Simulation summary

Sc3Ge7 (Cmmm, #65) by DFT (r2SCAN) -> absorption of a small sphere in water (400 to 700 nm) 10 μm²/μm³, absorption of a small sphere in water (700 to 1350 nm) 3.1 μm²/μm³
Mg8In2Ga (C2/m, #12) by DFT (r2SCAN) -> colour CIELAB (L*) 94, colour CIELAB (a*) 0.00, colour CIELAB (b*) 0.00, colour CIELAB (C*) 0.00
C15H17FN2O5 (P21) by r²SCAN+rVV10 shifted to the HSE06 gap -> refractive index at long wavelengths 1.64, electronic permittivity 2.68, refractive index at 589 nm 1.66, birefringence at long wavelengths 0.103, birefringence at 589 nm 0.111, Abbe number 38
Pd6GaSe2 (I4mm, #107) by DFT (r2SCAN) -> mean Bader charge (Pd) -0.06 e, mean Bader charge (Ga) 0.71 e, mean Bader charge (Se) -0.17 e